Computed values

When Cs2U2TiS6 in C2/m is calculated with r2SCAN+rVV10, the magnetic moment per atom is 0.55 Bohr magnetons per atom.

When rhombohedral La3Co2 in R-3c is calculated with r2SCAN meta-GGA, the imaginary part of the interband dielectric function at 0.5 eV is 53, the imaginary part of the interband dielectric function at 0.75 eV is 41, the imaginary part of the interband dielectric function at 1 eV is 42, the imaginary part of the interband dielectric function at 1.25 eV is 39, the imaginary part of the interband dielectric function at 1.5 eV is 30 and the imaginary part of the interband dielectric function at 2 eV is 25.

When V4Mn3Fe in Pmmm is calculated with r2SCAN meta-GGA, the ⟨ε2^inter⟩ (800–2500 nm) is 26.

We ran r2SCAN meta-GGA on rhombohedral Cs3(B12H12)Br in R-3m and found that its rigidity modulus is 9.4 GPa, its elastic modulus is 23.3 GPa, its Poisson coefficient is 0.24, its D_calc is 2.74 g/cm³, its modulus of hydrostatic compression is 14.8 GPa and its elastic anisotropy index Aᵁ is 0.15.

We ran r2SCAN meta-GGA on tetragonal W2Rh9Zn in P4/mmm and found that its DOS(EF) (with SOC) is 0.66 per eV per atom and its cohesive energy including spin-orbit coupling is 5.59 eV per atom.

When triclinic C16H14O2S in P-1 is calculated with r2SCAN+rVV10, the V/N is 9.6 Å3/atom.

When tetragonal La4PdZn3 in P4/mmm is calculated with r2SCAN meta-GGA, the ħω_p (intraband, unscreened) is 3.66 eV, the minimum principal-axis bare plasma energy ħω_p,min is 2.65 eV, the lowest-energy plasmon is 11.51 eV, the −Re(ε)/Im(ε) at a wavelength of 633 nm is 0.23, the solar absorptivity of the opaque material is 39 % and the VLT (10 nm film) is 24 %.

We ran r2SCAN+rVV10 on monoclinic CsRbGeOSeS in C2/m and found that its occupation n_3p per S atom is 4.9 and its DOS-weighted average of E − E_VBM over occupied S 3p states is -1.02 eV.

We ran r2SCAN+rVV10 on monoclinic BaP3 in C2/m and found that its electron effective mass along b is 0.28 m_0, its effective electron mass at 5° to the c direction is 0.53 m_0 and its effective mass of conduction electrons along a direction inclined 5° to the reciprocal lattice vector a* is 1.1 m_0.

When tetragonal SrPdGe2Si in I4mm is calculated with r2SCAN meta-GGA, the imaginary part of the interband dielectric function at 0.5 eV is 59, the imaginary part of the interband dielectric function at 0.75 eV is 40, the imaginary part of the interband dielectric function at 1 eV is 29, the imaginary part of the interband dielectric function at 1.25 eV is 22, the imaginary part of the interband dielectric function at 1.5 eV is 16 and the imaginary part of the interband dielectric function at 2 eV is 12.

When tetragonal Y2IrAu3Ga4 in P-4m2 is calculated with r2SCAN meta-GGA, the shortest Au–Ga bond length is 2.48 Å, the shortest Ir–Ga bond length is 2.53 Å and the shortest Y–Ga bond length is 3.16 Å.

When tetragonal BaAg2Si2 in P4/nmm is calculated with r2SCAN meta-GGA, the mean net atomic charge of Ba from Bader analysis is 1.27 e, the mean net atomic charge of Ag from Bader analysis is -0.43 e and the mean net atomic charge of Si from Bader analysis is -0.20 e.

When triclinic C7H8N2OS2 in P-1 is calculated with r2SCAN+rVV10, the effective mass of holes in the a direction is 1.5 m_0 and the effective mass of holes at 16° to the c-axis is 17 m_0.

We ran r2SCAN meta-GGA on tetragonal CaLa3Mg2 in P4/mmm and found that its DOS(EF) is 0.65 per eV per atom.

When rhombohedral BiCd3GaO6 in R3m is calculated with HSE06 hybrid DFT, the calculated bandgap is 1.15 eV.

When Sc2ZrFe in Imm2 is calculated with r2SCAN meta-GGA, the V/N is 20.0 Å3/atom.

When orthorhombic Y2ScRh3 in Cmmm is calculated with r2SCAN meta-GGA, the mean Bader basin volume V_Bader of Y is 14.2 Å³, the mean Bader basin volume V_Bader of Sc is 10.7 Å³ and the mean Bader basin volume V_Bader of Rh is 24.6 Å³.

We ran r2SCAN+rVV10 on triclinic C8H5BrN2S in P-1 and found that its occupation n_3p per S atom is 3.8, its DOS-weighted average of E − E_VBM over occupied S 3p states is -3.70 eV, its occupation n_4p per Br atom is 4.9 and its DOS-weighted average of E − E_VBM over occupied Br 4p states is -2.68 eV.

We ran r2SCAN meta-GGA on monoclinic Zr3NiGe3 in C2/m and found that its formation energy is -0.86 eV per atom.

We ran r2SCAN meta-GGA on orthorhombic Rh2Ga in Pnma and found that its calculated bandgap is 0.00 eV.

When monoclinic Ba6PdS5 in C2/m is calculated with r2SCAN+rVV10 shifted to the HSE06 gap, the refractive index along a* (λ = 589 nm) is 2.75, the refractive index for 589 nm light polarised parallel to the b-axis is 2.77 and the refractive index along the c axis at 589 nm is 2.79.

When Sr2Rh4InSn3 in P-4m2 is calculated with r2SCAN meta-GGA, the occupation n_5s per Sn atom is 1.4, the DOS-weighted average of E − EF over occupied Sn 5s states is -7.88 eV, the occupation n_5p per Sn atom is 2.8 and the DOS-weighted average of E − EF over occupied Sn 5p states is -3.05 eV.

When triclinic Ba4Sr5Ca3 in P-1 is calculated with r2SCAN meta-GGA, the distance between nearest calcium atoms is 4.20 Å, the shortest Ba–Ca bond length is 4.22 Å, the shortest Ba–Sr bond length is 4.23 Å, the shortest Sr–Ca bond length is 4.23 Å and the distance between nearest strontium atoms is 4.25 Å.

When cubic NbWMo2 in Fm-3m is calculated with r2SCAN meta-GGA, the mean Bader basin volume V_Bader of Nb is 14.0 Å³, the mean Bader basin volume V_Bader of W is 17.9 Å³ and the mean Bader basin volume V_Bader of Mo is 16.4 Å³.